Si, Cr_Si center, lowest formation energy configuration for each q by HSE06 → ε(0/-1) − E_VBM at ΔV/V = -1.5% (hydrostatic) 0.880 eV, ε(0/-1) − E_VBM at ΔV/V = +1.5% (hydrostatic) 0.891 eV, (0/-1) transition level above the valence band maximum under -2% biaxial (001) in-plane strain, for the lowest-energy orientation 0.659 eV, (0/-1) transition level above the valence band maximum under +2% biaxial (001) in-plane strain, for the lowest-energy orientation 0.644 eV, ε(0/-1) − E_VBM for the lowest-energy orientation under [110] uniaxial stress at -1% strain 0.780 eV, ε(0/-1) − E_VBM for the lowest-energy orientation under [110] uniaxial stress at +1% strain 0.781 eV
4H-SiC (space group P6_3mc, no. 186), nearest-neighbor Vac_C–B_C pair, lowest formation energy configuration for each q by HSE06 (remark: not checked against measurements) → ε(0/-1) − E_VBM at ΔV/V = -1.5% (hydrostatic) 1.997 eV, ε(0/-1) − E_VBM at ΔV/V = +1.5% (hydrostatic) 2.028 eV, (0/-1) charge transition level above the VBM at -2% biaxial strain in the (001) plane 1.970 eV, (0/-1) charge transition level above the VBM at +2% biaxial strain in the (001) plane 1.967 eV, ε(0/-1) − E_VBM for the lowest-energy orientation under [100] uniaxial stress at -1% strain 1.876 eV, ε(0/-1) − E_VBM for the lowest-energy orientation under [100] uniaxial stress at +1% strain 1.945 eV
aluminum nitride AlN, Na_Al center, lowest formation energy configuration for each q by HSE06 (remark: not checked against measurements) → ε(0/-1) − E_VBM at ΔV/V = -1.5% (hydrostatic) 1.372 eV, ε(0/-1) − E_VBM at ΔV/V = +1.5% (hydrostatic) 1.370 eV, (0/-1) charge transition level above the VBM at -2% biaxial strain in the (001) plane 1.586 eV, (0/-1) charge transition level above the VBM at +2% biaxial strain in the (001) plane 1.158 eV, ε(0/-1) − E_VBM for the lowest-energy orientation under [100] uniaxial stress at -1% strain 1.407 eV, ε(0/-1) − E_VBM for the lowest-energy orientation under [100] uniaxial stress at +1% strain 1.320 eV
indium gallium zinc oxide InGaZnO4 (space group P2/m, no. 10), nearest-neighbor Zn_Ga–Li_Zn pair, ordered-cation model, ground-state structure for each q by HSE06 (remark: the supercell may bias an open shell's anisotropy; its two charges lie on unlike sites or axes; not checked against measurements) → ε(+1/0) − E_VBM at ΔV/V = -1.5% (hydrostatic) 0.123 eV, ε(+1/0) − E_VBM at ΔV/V = +1.5% (hydrostatic) 0.129 eV, thermodynamic transition level ε(+1/0) relative to the valence band maximum, uniaxial stress along [100] giving -1% strain 0.199 eV, thermodynamic transition level ε(+1/0) relative to the valence band maximum, uniaxial stress along [100] giving +1% strain 0.056 eV
gallium nitride GaN, nearest-neighbor H_i–Al_Ga pair, lowest formation energy configuration for each q by HSE06 (remark: not checked against measurements) → ε(+1/-1) − E_VBM at ΔV/V = -1.5% (hydrostatic) 2.741 eV, ε(+1/-1) − E_VBM at ΔV/V = +1.5% (hydrostatic) 2.801 eV, (+1/-1) charge transition level above the VBM at -2% biaxial strain in the (001) plane 2.642 eV, (+1/-1) charge transition level above the VBM at +2% biaxial strain in the (001) plane 2.741 eV, ε(+1/-1) − E_VBM for the lowest-energy orientation under [100] uniaxial stress at -1% strain 2.713 eV, ε(+1/-1) − E_VBM for the lowest-energy orientation under [100] uniaxial stress at +1% strain 2.751 eV
monoclinic ZrO2 (space group P2_1/c, no. 14), Ir_Zr center, lowest formation energy configuration for each q by HSE06 (remark: the supercell may bias an open shell's anisotropy; not checked against measurements) → ε(0/-1) − E_VBM at ΔV/V = -1.5% (hydrostatic) 2.645 eV, ε(0/-1) − E_VBM at ΔV/V = +1.5% (hydrostatic) 2.583 eV, (0/-1) charge transition level above the VBM at -2% biaxial strain in the (001) plane 2.824 eV, (0/-1) charge transition level above the VBM at +2% biaxial strain in the (001) plane 2.481 eV, thermodynamic transition level ε(0/-1) relative to the valence band maximum, uniaxial stress along [100] giving -1% strain 2.650 eV, thermodynamic transition level ε(0/-1) relative to the valence band maximum, uniaxial stress along [100] giving +1% strain 2.560 eV
alpha-Al2O3, Cu_i center, lowest formation energy configuration for each q by HSE06 (remark: the supercell may bias an open shell's anisotropy; not checked against measurements) → ε(+2/+1) − E_VBM at ΔV/V = -1.5% (hydrostatic) 2.791 eV, ε(+2/+1) − E_VBM at ΔV/V = +1.5% (hydrostatic) 2.848 eV, (+2/+1) charge transition level above the VBM at -2% biaxial strain in the (001) plane 2.791 eV, (+2/+1) charge transition level above the VBM at +2% biaxial strain in the (001) plane 2.612 eV, ε(+2/+1) − E_VBM for the lowest-energy orientation under [100] uniaxial stress at -1% strain 2.835 eV, ε(+2/+1) − E_VBM for the lowest-energy orientation under [100] uniaxial stress at +1% strain 2.813 eV
monoclinic HfO2, nearest-neighbor Vac_O–Sn_Hf pair, lowest formation energy configuration for each q by HSE06 (remark: its two charges lie on unlike sites or axes; not checked against measurements) → ε(+2/0) − E_VBM at ΔV/V = -1.5% (hydrostatic) 3.027 eV, ε(+2/0) − E_VBM at ΔV/V = +1.5% (hydrostatic) 3.034 eV, (+2/0) charge transition level above the VBM at +2% biaxial strain in the (001) plane 2.984 eV, thermodynamic transition level ε(+2/0) relative to the valence band maximum, uniaxial stress along [100] giving -1% strain 3.039 eV, thermodynamic transition level ε(+2/0) relative to the valence band maximum, uniaxial stress along [100] giving +1% strain 3.031 eV